With DFT (PBEsol), we obtain for perovskite-type BaTiO$_3$ incorporating 1 Ga on the Ti sublattice and 1 H in the interstices per 8 formula units (lowest-energy configuration found, zero stress, space group P1, pseudocubic axes a ≤ b ≤ c, single-domain response at 0 K and constant strain) (remark: the same calculation in r2SCAN+rVV10 missed its lab check; the cell is polar, so this may be a frozen ferroelectric's response) a permittivity between fields of ±1 MV/cm (along a) of 160, a polarization induced by 1 MV/cm (along a, in the stiffer sense) of 13.82 μC/cm², an energy density stored at 1 MV/cm (along a, in the stiffer sense) of 5.82 J/cm³, a polarization induced by 1 MV/cm (along a, in the softer sense) of 14.41 μC/cm² and an energy density stored at 1 MV/cm (along a, in the softer sense) of 4.05 J/cm³.